Calculated properties

tetragonal InPd₇S₂ (I4/mmm, No. 139) by r2SCAN → width of hyperbolic range 0.00 eV, mean interband ε2 from 800 to 2500 nm 40
trigonal dimolybdenum carbide (P3̄m1, No. 164) by r2SCAN → width of hyperbolic range 0.00 eV, mean interband ε2 from 800 to 2500 nm 37
Mg8In5Ga (I-4) by r2SCAN → width of hyperbolic range 0.00 eV, mean interband ε2 from 800 to 2500 nm 95
triclinic AlMg₅ (P1, No. 1) by r2SCAN → width of hyperbolic range 0.00 eV, mean interband ε2 from 800 to 2500 nm 85
tetragonal In₆Pd (P4/mmm, No. 123) by r2SCAN → width of hyperbolic range 0.00 eV, mean interband ε2 from 800 to 2500 nm 76
rhombohedral Ru₂NiSc₄ (R3̄m, No. 166) by r2SCAN → width of hyperbolic range 0.00 eV, mean interband ε2 from 800 to 2500 nm 47
tetragonal Al₃Au₄CuSr₂ (P4̄m2, No. 115) by r2SCAN → width of hyperbolic range 0.00 eV, mean interband ε2 from 800 to 2500 nm 42
monoclinic Y₆C₂AsS₃ (C2/m, No. 12) by r2SCAN → width of hyperbolic range 0.00 eV, mean interband ε2 from 800 to 2500 nm 0.85